Computed values

reaction HCOOH* → HCO* + OH* on Ir(111) precovered with 2.5 Me-amd per nm², 1.61 nm² cell, Me-amd: N,N'-dimethylacetamidinate / r²SCAN+rVV10//rev-vdW-DF2 (remark: the same calculation in rev-vdW-DF2 missed its lab check on clean surfaces' barriers; any barrier to entering the layer is left out) / energy of the transition state relative to the gas-phase reactant -0.74 eV
homogeneous gas reaction SiH(CH3)3 + CF3 → SiH(CH2)(CH3)2 + CHF3 (abstraction route) / transition-state theory with Eckart tunneling on CCSD(T)//ωB97X-D3(BJ) (remark: this method's rates of abstraction were about tenfold off measurements) / log10 of the rate constant in cm³ molecule⁻¹ s⁻¹ (100 °C, high-pressure limit) -18.2 / log10 of the rate constant in cm³ molecule⁻¹ s⁻¹ (200 °C, high-pressure limit) -17.5 / log10 of the rate constant in cm³ molecule⁻¹ s⁻¹ (300 °C, high-pressure limit) -16.9 / log10 of the rate constant in cm³ molecule⁻¹ s⁻¹ (400 °C, high-pressure limit) -16.4
H-modified TiN(100) (5.6 H nm⁻² added to the bare surface), recoil ejection of TiH from the surface, kick along the outward normal to the entire TiH group with the ligands it shares with neighbours, 4 Ti–N and 3 H–Ti surface bonds, Ti 2.37 Å beneath the top atom, cell area 0.71 nm², 0 K / RPBE on r²SCAN geometries (remark: not checked against measurements) / frozen-atom removal energy (to take neutral TiH far away with every atom frozen) 8.05 eV
single Ni adatom on bare CoSi2(111), ending in a Si-Co-Si trilayer / rev-vdW-DF2 (remark: the same calculation in r2SCAN+rVV10 missed its lab check on metal adatoms; the program warned about an electronic state) / adsorption energy from the free atom (negative if bound) -5.643 eV
sinoite (Si2N2O), Al_Si–B_Si complex, charge +1, spin 3/2, about C1 symmetry, nucleus: B with 1 O at 1.43 Å and 3 N at 1.54 to 1.66 Å, part of the defect, 1.59 Å from the atom with the most spin / HSE06 hybrid DFT (remark: in a test radical the isotropic part was over 25% off the all-electron value) / isotropic ¹¹B hyperfine coupling a -11.4 MHz / axial ¹¹B hyperfine coupling b (A∥ = a + 2b) 0.61 MHz
H_i near the SiO2/GaN interface, both polar faces of GaN, 1.8 Å into the amorphous SiO2 from interface 1, the Ga face, (0001), of GaN against SiO2, bonded to 1 O at charge +1, bonded to 1 Ga at charge -1 / HSE06 hybrid DFT (remark: one site in one model) / net spin moment (charge state +1) 0.00 μB / length of the H atom's shortest bond, to O (charge state +1) 0.967 Å / intrinsic atomic orbital (IAO) charge of the H atom (charge state +1) 0.42 e
MoSi2 [I4/mmm, No. 139], V_Mo defect / r2SCAN meta-GGA (remark: not checked against measurements; a lower path may exist; uses lower magnetic states in which it wasn't relaxed) / migration volume (in the basal plane) 4.9 Å³ / Vineyard attempt frequency (in the basal plane) 470 THz / magnitude of the saddle's imaginary frequency (in the basal plane) 4.3 THz
interstitial H near the orthorhombic Hf0.5Zr0.5O2(100)/amorphous Al2O3 interface, 5.4 Å from interface 2 in a-Al2O3, bonded to 1 O for q = +1 and to 2 Al for q = -1 / HISS (remark: one site in one model; shallow levels aren't counted; its depth differs with its charge) / stable charge with the Fermi level at the VBM of orthorhombic Hf0.5Zr0.5O2 1 e / stable charge with the Fermi level at the CBM of orthorhombic Hf0.5Zr0.5O2 -1 e
amorphous HfO2 sandwiched between TaN(001) electrodes with 4.8 additional O atoms/nm², Ta atom (bonded to 2 O at 1.97 to 2.10 Å and 4 N at 2.00 to 2.16 Å; bonded to the added N; 0.6 Å outside the electrode's outer plane) at interstitial N (1.6 Å into the amorphous HfO2 from the electrode's outer plane) in a stack / PBEsol ΔSCF on r²SCAN geometries (remark: atoms' shifts narrowly missed their lab check; one small model of the interface; the stack has a lower, rebuilt form; includes a wider rearrangement of the stack) / core-level Ta 4f binding-energy shift (relative to the same atom without the defect) -0.61 eV / initial-state part of the Ta 4f shift (relative to the same atom without the defect) -0.89 eV / final-state (screening) part of the Ta 4f shift (relative to the same atom without the defect) 0.28 eV
near-interfacial S atom occupying one C site in a stack of SiO2 on the polar planes of 4H-SiC, in 4H-SiC at a depth of 1.2 Å from its Si-face (0001) interface with SiO2 (no. 1), 4 Si in the site's first shell / HSE06 hybrid DFT (remark: one site in one model; a metastable level; this method missed its lab check) / transition level above valence band of 4H-SiC (+2/+1) 2.56 eV / transition level below conduction band of 4H-SiC (+2/+1) 0.57 eV / transition level above valence band of amorphous SiO2 (+2/+1) 4.73 eV / transition level below conduction band of amorphous SiO2 (+2/+1) 2.74 eV / transition level above valence band of 4H-SiC (+1/0) 2.55 eV / transition level below conduction band of 4H-SiC (+1/0) 0.58 eV
(0001)-oriented α-Al2O3 with a hydroxylated surface (15.3 bridging OH sites/nm²), band of the bend of OH bonded to two Al (the highest in wavenumber of 4 such; one mode per cell) at the reacting site before the step Ru(chd)(CO)3 → Ru(chd)(CO)2* + CO (chd = 1,3-cyclohexadiene), 1.4 nm² supercell / DFT (PBEsol) (remark: not checked against measurements) / infrared intensity (per cell, field normal to the surface) 16 km/mol
low quartz (SiO2), F_O–Hf_Si complex, total magnetic moment 0 μB for q = +1 and 1 μB for q = 0, metastable configuration at q = +1 / HSE06 hybrid DFT (remark: it has rearranged away from the named sites; one charge is never the lowest (negative U); such values missed their lab check) / relaxation energy (charge +1, from the geometry of charge 0) 3.75 eV
amorphous mixed oxide of indium, gallium and zinc in the atomic proportions 1:3:2, Zn atom (bonded to 5 O; 3.83 Å from the defect) at interstitial H (charge -1; as a hydroxyl; nearest metals Ga at 2.4 Å, Zn at 2.4 Å, In at 2.7 Å, Ga at 3.0 Å and Ga at 3.0 Å) / r2SCAN meta-GGA (remark: not checked against measurements; a learned potential made the glass; metals trap two of the electrons, and in HSE06 such forms are almost never as stable as charge +1; without the cell's charged background, about 0.2 eV higher per unit of positive charge; with the core hole its sign may differ) / initial-state Zn 1s binding-energy shift (relative to its element's mean in the defect-free film) 0.21 eV / initial-state Zn 1s binding-energy shift (relative to the same atom without the defect) 0.07 eV
hexagonal La2O3 [P-3m1, No. 164], Sr_La–Y_La complex, charge -1, atom: Sr with 7 O at 2.44 to 2.90 Å, part of the defect / PBEsol ΔSCF on r²SCAN geometries (remark: such values missed their lab check, which had only other elements) / core-level Sr 3d binding-energy shift (relative to Sr on La's site at charge -1) 0.04 eV
extra Sc atom in amorphous sp²-bonded BN, ensemble mean over amorphous models, lowest-energy site in each / DD-PBE0 on r²SCAN geometries (remark: not checked against measurements; the glass is a bond-switching model; charge or spin leaves the guest in some cells; the guest binds to a flaw of the glass in some cells; this method may prefer other sites) / transition level above valence band (+3/+2) 0.51 eV
amorphous Al2O3 sandwiched between TaN(001) electrodes with 4.8 additional O atoms/nm², Al atom (bonded to 5 O at 1.90 to 1.97 Å and 1 F at 1.91 Å; bonded to the added F; 4.0 Å into the amorphous Al2O3 from the electrode's outer plane) at F on O's site (2.1 Å into the amorphous Al2O3 from the electrode's outer plane) in a stack / PBEsol ΔSCF on r²SCAN geometries (remark: atoms' shifts narrowly missed their lab check; one small model of the interface; the stack has a lower, rebuilt form; the frozen core made Al's shifts 12% off in test molecules) / core-level Al 2p binding-energy shift (relative to the same atom without the defect) 0.47 eV / initial-state part of the Al 2p shift (relative to the same atom without the defect) 0.31 eV / final-state (screening) part of the Al 2p shift (relative to the same atom without the defect) 0.16 eV
clean wurtzite ZnO(10-10) surface, reaction SiH(NMe2)3 → SiH(NMe2)2* + NMe2* (dissociative adsorption), surface cell area 1.34 nm² / HSE06-D3(BJ)//r²SCAN+rVV10 (remark: not checked against measurements) / adsorption energy before reaction (negative if bound) -2.43 eV / reaction energy (from the separated reactants to the product) -2.12 eV / reaction energy (from the separated reactants to the product, at the best site found) -2.65 eV
Mo(110) surface with a 1/2 ML (2×1) oxygen overlayer in threefold sites, C atom (bonded to H, 2 C and Zr; one of 5 alike) of intact adsorbed ZrCp(NMe2)3, surface concentration Γ = 0.89 nm⁻² / PBEsol ΔSCF on r²SCAN+rVV10 geometries (remark: not checked against measurements; at best metastable, as a reacted form is lower; a charge-transfer final state, so the main line may lie higher) / core-level C 1s binding-energy shift (relative to C bonded to H, 2 C and Zr in gaseous ZrCp(NMe2)3, after adding the adsorbate-free surface's work function) 0.18 eV
reactant complex of the gas-phase oxidative addition Ru(CH3)Cp(CO) + HBr → RuH(CH3)CpBr(CO), spin-zero state / r²SCAN-D4//ωB97X-D3(BJ) (remark: not checked against measurements) / enthalpy at 298 K relative to the separated reactants -57.1 kJ/mol
clean Cu(111), F atom (bonded to S; F-S 1.69 Å; one of 2 alike) of intact adsorbed SF4, surface concentration Γ = 1.14 nm⁻² / RPBE ΔSCF on r²SCAN+rVV10 geometries (remark: its lab check passed, but had no case like this) / core-level F 1s binding energy (from the Fermi level, calibrated to one measured line) 684.90 eV
rearranged form of bare monoclinic HfO2(001), then modified (added HCl: 8.5 per nm²), recoil ejection of HCl from the surface, kick along the outward normal to the group HCl as a whole, which has no covalent bonds to the surface and whose Cl is outermost, 1.06 nm² cell at 0 K / r²SCAN+rVV10 on r²SCAN geometries (remark: not checked against measurements) / frozen-atom removal energy (to take neutral HCl far away with every atom frozen) 0.24 eV
cubic Y2O3, Ge_Y–V_Y complex, charge -2, on the Y site with 6 O at 2.28 Å and the Y site with 6 O at 2.25 to 2.33 Å, atom: O with 1 Ge at 1.80 Å and 2 Y at 2.28 to 2.36 Å, 1.8 Å from the defect / r2SCAN meta-GGA / Bader charge of O (ground state) -1.35 e / change in the Bader charge of O (from the perfect crystal) 0.12 e
Cr segregant at the N-terminated Cu(111)/TiN(111) coincidence interface, A = 0.66 nm² per solute, coincidence lattice of 4:3 surface meshes, azimuthal rotation 30°, TiN strained by -2.4% and -2.4% / r2SCAN meta-GGA (remark: not checked against measurements; an idealized interface, with no sites tried inside the TiN; the two sides sheared, so it depends on the coverage) / free-surface segregation energy from a substitutional site in bulk Cu (negative if bound) (solute on the TiN fracture surface) -2.20 eV
Ag [Fm-3m], Sc on Ag's site at the coherent twin boundary on (111) / r²SCAN (VASP) (remark: not checked against measurements) / segregation energy (on the site nearest the fault plane, negative if bound) 0.003 eV / segregation energy (on the lowest site near the fault, negative if bound) -0.004 eV